Calculated properties

Q: What does DFT-HSE06 give for the (100) surface of MgGa₂SiN₄ [#121] (4.5 Å thin film) (remark: doubtful: it includes the strain energy of another functional's geometry)?
A: The surface energy is 3.39 J/m2.

Q: What does DFT (LDA) give for the (100) surface of MgCo₂B₂ [#139] (3.4 Å thin film) (remark: doubtful: it includes the strain energy of another functional's geometry)?
A: The surface energy is 2.79 J/m2.

Task: estimate the DFT-r2SCAN result for the (110) surface of VPtGa [#107] (5.9 Å thin film).
Answer: surface energy 1.87 J/m2

Q: What does SevenNet-0+D3(BJ) (machine-learned potential) give for the (112̄0) surface of LaAgSeTe [#166] (4.7 Å thin film)?
A: The surface energy is 0.58 J/m2.

Q: What does BEEF-vdW give for the (311) surface of L12 Ni₃Ge [#221] (6.4 Å thin film) (remark: doubtful: it includes the strain energy of another functional's geometry)?
A: The surface energy is 1.98 J/m2.

Q: What does r²SCAN+SOC give for the (100) surface of LaCuZnGa2 [I-4m2] (8.5 Å film)?
A: The surface energy is 1.34 J/m2.

Q: What does N12 give for the (001) surface of ordered HfTa₀.₅Nb₀.₅Ge [#71] (7.3 Å thin film) (remark: doubtful: it includes the strain energy of another functional's geometry)?
A: The surface energy is 1.98 J/m2.

Task: estimate the DFT (LDA) result for the (100) surface of ordered InP₀.₂As₀.₈ [#139] (7.9 Å thin film) (remark: doubtful: it includes the strain energy of another functional's geometry).
Answer: surface energy 0.69 J/m2

Q: What does DFT (LDA) give for the (010) surface of HfMoSb₄ [#8] (5.4 Å thin film) (remark: doubtful: it includes the strain energy of another functional's geometry)?
A: The surface energy is 1.46 J/m2.

Task: estimate the MS-PBEl result for the (11-20) surface of SrHOBr [P63mc] (4.1 Å film) (remark: doubtful: it includes the strain energy of another functional's geometry).
Answer: surface energy 0.31 J/m2

Task: estimate the MS-B86bl result for the (010) surface of Ba₂Al [#12] (9.1 Å thin film) (remark: doubtful: it includes the strain energy of another functional's geometry).
Answer: surface energy 0.29 J/m2

Task: estimate the r²SCAN+rVV10 result for the (100) surface of Fr₂AgAuCl₆ [#139] (14.5 Å thin film) (remark: doubtful: it includes the strain energy of another functional's geometry).
Answer: surface energy 0.24 J/m2

Task: estimate the DFT (LDA) result for the (110) surface of Ti₂VSn [#123] (11.7 Å thin film) (remark: doubtful: it includes the strain energy of another functional's geometry).
Answer: surface energy 1.86 J/m2

Q: What does r²SCAN+D3(BJ)-ATM give for the (010) surface of CdSnAsSb [#9] (17.9 Å thin film)?
A: The surface energy is 0.58 J/m2.

Q: What does DFT (LDA) give for the (112̄0) surface of ordered In₁.₅Al₀.₅O₃ [#187] (3.4 Å thin film) (remark: doubtful: it includes the strain energy of another functional's geometry)?
A: The surface energy is 1.22 J/m2.

Task: estimate the DFT-HSE06 result for the (100) surface of ordered CuIn₀.₅Al₀.₅Te₂ [#121] (6.1 Å thin film).
Answer: surface energy 0.46 J/m2